Computed values

Q: What does HSE12s+SOC give for Nb2V2B3 in C2/m (on the lattice of Nb2V2C3)?
A: The calculated band gap Eg is 0.0 eV.

Task: estimate the DD-r2SCANH result for SnSi3O6 in R3 (R3 order with 50% unlike pairs).
Answer: calculated band gap Eg 2.3 eV

Task: estimate the revTPSS result for LuCuO3 in R-3c.
Answer: calculated band gap Eg 0.0 eV

Task: estimate the DFT-HSE06 result for CrB-type MnB (+3% biaxial strain in the (001) plane, other dimensions held).
Answer: calculated band gap Eg 0.0 eV
As measured, unstrained MnB (Pnma) has a band gap of 0 eV (a metal, no gap).